Q: What does r2SCAN give for YFeNi (Imma)?
A: The magnetization M is 0.78 Bohr magnetons per atom.

Q: What does HSE06 give for Na$_3$LiRe$_4$O$_{16}$ (P1)?
A: The cell volume per atom is 18.7 A^3/atom.

Task: estimate the r2SCAN result for CrTaN$_2$ (P6$_3$/mmc).
Answer: bulk elastic modulus 310 GPa

Q: What does r2SCAN give for Be$_{11}$SiB$_2$C$_4$ (P-4m2)?
A: The magnetization M is 0.00 Bohr magnetons per atom.

Q: What does HSE06 give for HgSi$_2$F$_6$ (P2$_1$/c)?
A: The theoretical bandgap is 4.86 eV.

Task: estimate the r2SCAN result for Lu2RhAu3In2 (P-4m2).
Answer: shear modulus G 25 GPa and Young's modulus (Y) 69 GPa

Q: What does r2SCAN give for Sc$_5$As$_3$P (P4/nmm) (remark: the magnetic order is undecided)?
A: The largest site-resolved magnetic moment is 0.33 μB, the saturation magnetic polarisation J$_s$ is 0.03 T, the Fermi-level spin polarization magnitude is 10 % and the energy change from FM to the most stable non-FM ordering is 0.0 meV per magnetic atom.

Task: estimate the r2SCAN result for ZnPt(CN)$_2$ (C2/c).
Answer: cell volume per atom 17.9 A^3/atom

Task: estimate the r2SCAN+rVV10 result for BaTa$_2$Se$_4$ (P-6m2).
Answer: bulk elastic modulus 71 GPa

Task: estimate the r2SCAN result for MnPdSb (P4/nmm).
Answer: decomposition energy (negative if stable) 80 meV/atom and DOS at E$_F$ 0.32 per eV per atom

Q: What does r2SCAN give for Cs$_2$CaP$_2$O$_7$ (Cm)?
A: The cell volume per atom is 16.6 A^3/atom.

Task: estimate the r2SCAN+rVV10 result for Cs$_5$CuO$_2$S (P4/mmm).
Answer: ρ 4.24 g/cc, decomposition energy (negative if stable) 30 meV/atom and atomisation energy per atom 3.07 eV/atom